Task: estimate the PBEsol on HSE06 geometries result for a substitutional C impurity at the O site next to a substitutional Y impurity at the Zr site in monoclinic zirconium oxide (space group P2₁/c, #14) (charge +2, spin 1/2, on the O site with 3 Zr at a mean 2.09 Å, about C1 symmetry, nucleus: Zr with 7 O at 2.10 to 2.23 Å, 2.93 Å from the atom with the most spin).
Answer: ⁹¹Zr quadrupole coupling constant C_Q 20.9 MHz and site spin magnetisation (Voronoi-cell integration) 0.015 electrons